Calculated properties

SrTa7O9 [P4/mmm] by r2SCAN meta-GGA => volume 12.6 Å³ per atom
Zn(OH)Cl [P63mc] by HSE06+D3 => volume 12.3 Å³ per atom